DFT results

CoN in F-43m / r2SCAN meta-GGA / shear modulus: 56 GPa / Young's modulus: 152 GPa
GeMoO$_4$ in C2/m, No. 12 / GGA-PBEsol / shear modulus: 123 GPa / Young's modulus: 317 GPa
orthorhombic calcium metaplumbate / r2SCAN meta-GGA / shear modulus: 58 GPa / Young's modulus: 151 GPa
SrCo2O4 in Pnma / GGA-PBEsol / shear modulus: 101 GPa / Young's modulus: 259 GPa
Ti$_2$Ta$_2$AlC$_3$ MAX phase / r2SCAN meta-GGA / shear modulus: 152 GPa / Young's modulus: 366 GPa
Zr$_3$In$_5$Te$_2$ in I4/mmm, No. 139 / r2SCAN meta-GGA / shear modulus: 51 GPa / Young's modulus: 127 GPa
D019 Ti3In in P63/mmc / r2SCAN meta-GGA / shear modulus: 49 GPa / Young's modulus: 130 GPa
Sc6In2B in Fm-3m / r2SCAN meta-GGA / shear modulus: 52 GPa / Young's modulus: 124 GPa
Sr$_3$Sc$_2$O$_6$ in I4/mmm, No. 139 / r2SCAN meta-GGA / shear modulus: 55 GPa / Young's modulus: 141 GPa
W$_3$Mn$_2$Al in P$\bar{3}$m1, No. 164 / r2SCAN meta-GGA / shear modulus: 102 GPa / Young's modulus: 261 GPa
Hf$_2$ReAl in P4/mmm, No. 123 / r2SCAN meta-GGA / shear modulus: 96 GPa / Young's modulus: 240 GPa
LiC$_9$ in P6/mmm, No. 191 / r2SCAN meta-GGA / shear modulus: 118 GPa / Young's modulus: 281 GPa
HfMoC$_2$ in P6$_3$/mmc, No. 194 / r2SCAN meta-GGA / shear modulus: 210 GPa / Young's modulus: 512 GPa
Ni9Ge2Si in P-3m1 / r2SCAN meta-GGA / shear modulus: 106 GPa / Young's modulus: 275 GPa
Hf$_4$Os$_3$Zn in P4/mmm, No. 123 / r2SCAN meta-GGA / shear modulus: 111 GPa / Young's modulus: 281 GPa
Ir$_5$Zn$_2$GaAl$_2$ in P4/mmm, No. 123 / GGA-PBEsol / shear modulus: 115 GPa / Young's modulus: 299 GPa
TiVWB$_6$ in P$\bar{6}$m2, No. 187 / r2SCAN meta-GGA / shear modulus: 230 GPa / Young's modulus: 545 GPa
PaAl$_3$ in P6$_3$/mmc, No. 194 / GGA-PBEsol / shear modulus: 51 GPa / Young's modulus: 132 GPa
SrLaScSiO6 in F-43m / r2SCAN meta-GGA / shear modulus: 116 GPa / Young's modulus: 291 GPa
Ga$_8$As$_7$N in F$\bar{4}$3m, No. 216 / r2SCAN meta-GGA / shear modulus: 47 GPa / Young's modulus: 117 GPa
Ti$_2$GaN MAX phase / r2SCAN meta-GGA / shear modulus: 118 GPa / Young's modulus: 288 GPa
lutetium borate in P3$_1$, No. 144 / r2SCAN meta-GGA / shear modulus: 93 GPa / Young's modulus: 236 GPa
Ti$_2$Si in I4/mcm, No. 140 / r2SCAN meta-GGA / shear modulus: 109 GPa / Young's modulus: 264 GPa
Ca$_2$Bi$_2$O$_7$ in P3$_1$21, No. 152 / r2SCAN meta-GGA / shear modulus: 65 GPa / Young's modulus: 164 GPa
Zr$_5$Si$_4$ in P4$_1$2$_1$2, No. 92 / r2SCAN meta-GGA / shear modulus: 89 GPa / Young's modulus: 220 GPa
Ti3Si in Pnma / r2SCAN meta-GGA / shear modulus: 64 GPa / Young's modulus: 164 GPa
TiRh$_3$IrAl in P4/mmm, No. 123 / r2SCAN meta-GGA / shear modulus: 137 GPa / Young's modulus: 347 GPa
K2BaCaNb2O8 in P-3m1 / r2SCAN meta-GGA / shear modulus: 23 GPa / Young's modulus: 61 GPa
X2-yttrium orthosilicate in C2/c, No. 15 / r2SCAN meta-GGA / shear modulus: 63 GPa / Young's modulus: 155 GPa; vs experiment: shear modulus 47 GPa (X2, ceramic), Young's modulus 123 GPa (X2, ceramic)
ordered Mg$_{0.5}$Zn$_{0.5}$InNS in Pca2$_1$, No. 29 / r2SCAN meta-GGA / shear modulus: 39 GPa / Young's modulus: 104 GPa
LiHf$_3$Re$_2$ in P$\bar{3}$m1, No. 164 / r2SCAN meta-GGA / shear modulus: 68 GPa / Young's modulus: 179 GPa
Tl$_3$Sr$_2$YO$_8$ in Pmc2$_1$, No. 26 / r2SCAN meta-GGA / shear modulus: 50 GPa / Young's modulus: 131 GPa